First-principles data

MACE-MPA-0 (machine-learned potential) run on Ag₂YAsO₄ (space group P2/m, no. 10) finished: cell volume per atom = 14.2 A^3/atom
OFR2 run on intermetallic ZrIn₆ (space group Fm3̄m, no. 225) finished: cell volume per atom = 24.7 A^3/atom
SCAN run on CS₁₄ (space group R3̄m, no. 166), at a pressure of 0.5 GPa finished: calculated electronic band gap = 2.76 eV
HSE run on L12 FePd₃, at a pressure of 2.5 GPa finished: cell volume per atom = 14.3 A^3/atom
r²SCAN run on La₄AgS₇ (lanthanum silver sulfide) (space group C2/m, no. 12), ε_biax = +2.4% in the (010) plane, all other strains zero (remark: doubtful: a missing or small moment may come from starting with too little spin, or none) finished: electronic DOS in a window of about ±0.4 eV centered on the Fermi energy = 0.060 states/eV per atom
HSE run on Cd2InVAs4 (space group I-4), +0.75% biaxial strain in the (001) plane finished: cell volume per atom = 26.5 A^3/atom
rev-vdW-DF2 run on Cs₂RbCoO₆ (cesium rubidium cobalt oxide) (space group Fm3̄m, no. 225) finished: cell volume per atom = 19.0 A^3/atom
r²SCAN run on CsLaSTe (space group R3m, no. 160), -1.2% equibiaxial strain in (0001) finished: cell volume per atom = 37.3 A^3/atom